Computed values

Q: What does HSEsol give for a (112̄0)-oriented surface of W₂C in P3̄1m (10.4 Å thick film) (remark: doubtful: it includes the strain energy of another functional's geometry)?
A: The surface energy is 3.83 J/m2.

Task: estimate the r2SCAN meta-GGA result for substitutional As on the Se site (As_{Se}) (8-fold site) in CmSe₂ in P4/nmm (substituted fraction x = 1/16).
Answer: density of states within about 0.4 eV of the Fermi level 0.141 states/eV per atom and largest spin moment on one atom 6.808 μB

Q: What does DFT (PBEsol) give for substitutional Ti on the vanadium site (Ti_{V}) (13-fold site) in V₃Pd₂ in I4/mmm (substituted fraction x = 1/15)?
A: The substitution energy is -0.43 eV.

Q: What does r2SCAN meta-GGA give for Pb substituting for Ag in SrAg2GaGe in I4mm (1 in 10)?
A: The lattice constant a is 4.507 Å, the lattice constant c is 10.86 Å, the mean distance from the doped site to its 4 nearest neighbours is 2.822 Å and the change in volume per atom is 2.177 %.

Task: estimate the r2SCAN meta-GGA result for substitutional Se on the P site (Se_{P}) (site 1 of 8) in ordered Ga₁.₅Al₁.₅BP₄ in R3m (substituted fraction x = 1/24) (remark: doubtful: the k-mesh, or the interpolation on it, may be too coarse).
Answer: net spin moment of the cell 0.250 μB and largest spin moment on one atom 0.050 μB

Q: What does LAK give for substitutional Ta on the Hf site (Ta_{Hf}) in Hf₂Cr₃Mn in R3̄m (substituted fraction x = 1/8) (remark: doubtful: it includes the strain energy of another functional's geometry)?
A: The substitution energy is -0.06 eV.

Task: estimate the HSE12 result for substitutional O on the N site (O_{N}) (site 2 of 5) in Hf₃Ti₄C₂N₅ in R3m (O doping level: 20%) (remark: doubtful: the average over energy may be far from the value at the Fermi level itself, and can even change the other way).
Answer: density of states within about 0.4 eV of the Fermi level 0.245 states/eV per atom

Q: What does HSE06 hybrid DFT give for Au6CuAl2 in Fmmm?
A: The calculated band gap is 0.00 eV.